Calculated properties

[DFT-r2SCAN] orthorhombic B2Co2Si in Cmmm: net spin moment = 0.00 μ_B/atom
[DFT-r2SCAN] Li5Zn2N3 in R-3m: net spin moment = 0.00 μ_B/atom
[DFT-r2SCAN] monoclinic Ge3Ni7 in C2/m: net spin moment = 0.00 μ_B/atom
[r2SCAN+rVV10] orthorhombic Gd3Ir2Te in Pmn21 (remark: the magnetic order is undecided): net spin moment = 3.58 μ_B/atom
[DFT-r2SCAN] trigonal C9Sb2Ti10 in P-3m1: net spin moment = 0.00 μ_B/atom
[DFT-r2SCAN] tetragonal AlFe2V in I4/mmm: net spin moment = 0.00 μ_B/atom
[r2SCAN+rVV10] rhombohedral MgO2Se2Y2 in R-3m: net spin moment = 0.00 μ_B/atom
[DFT-r2SCAN] orthorhombic diarsenic pentoxide (As2O5) in P212121: net spin moment = 0.00 μ_B/atom
[DFT-r2SCAN] trigonal B7Ba3KO24Si5 in P3: net spin moment = 0.00 μ_B/atom
[DFT-r2SCAN] Sr3SiO in Pnma: net spin moment = 0.00 μ_B/atom
[DFT-r2SCAN] Mg8TiHg7 in R3m (remark: the magnetic order is undecided): net spin moment = 0.00 μ_B/atom
[DFT-r2SCAN] tetragonal copper aluminum telluride (CuAlTe2) in P-4m2: net spin moment = 0.00 μ_B/atom
[DFT-r2SCAN] hexagonal Al3MgNb2Sc in P-6m2: net spin moment = 0.00 μ_B/atom
[DFT (LDA)] orthorhombic NbPd in Pnma: net spin moment = 0.00 μ_B/atom
[r2SCAN+rVV10] N3S4O2F in P21/c: net spin moment = 0.00 μ_B/atom
[DFT-r2SCAN] orthorhombic divanadium phosphide (V2P) in Pnma: net spin moment = 0.00 μ_B/atom
[DFT-r2SCAN] tetragonal AsCo7P3 in I4/mmm: net spin moment = 0.00 μ_B/atom
[DFT-PBEsol] hexagonal BaPdZn in P63/mmc: net spin moment = 0.00 μ_B/atom
[r2SCAN+rVV10] monoclinic In3S12Sc7 in P21/m: net spin moment = 0.00 μ_B/atom
[r2SCAN+U] triclinic Ni7O48V16 in P-1 (remark: the magnetic order is undecided): net spin moment = 0.17 μ_B/atom
[DFT-r2SCAN] IrPd2Al2Bi in I4/mmm: net spin moment = 0.00 μ_B/atom
[DFT-r2SCAN] cubic Cd3NaO4 in Pm-3m (remark: the magnetic order is undecided): net spin moment = 0.08 μ_B/atom
[DFT-r2SCAN] Sc3ThHfCN4 in C2/m: net spin moment = 0.00 μ_B/atom
[DFT-r2SCAN] hexagonal AlLu2Re3 in P63/mmc: net spin moment = 0.00 μ_B/atom
[DFT-PBEsol] cubic Al12Cd4Mg13 in I-43m: net spin moment = 0.00 μ_B/atom
[DFT-HSE06] Ac2ZnO4 in Pnma: net spin moment = 0.00 μ_B/atom
[DFT-r2SCAN] tetragonal MgNa2Pd2 in I4/mmm: net spin moment = 0.00 μ_B/atom
[DFT-r2SCAN] triclinic Li2O13Si6 in P-1: net spin moment = 0.00 μ_B/atom
[DFT-r2SCAN] orthorhombic N8Sc4Ti3W in Pmmn: net spin moment = 0.00 μ_B/atom
[DFT-r2SCAN] monoclinic HO5Rb5Si in C2/m: net spin moment = 0.00 μ_B/atom
[r2SCAN+rVV10] CeThO4 in P63mc: net spin moment = 0.00 μ_B/atom
[DFT-r2SCAN] monoclinic ordered LiBa1.5Ca0.5SiN3 in Cc: net spin moment = 0.00 μ_B/atom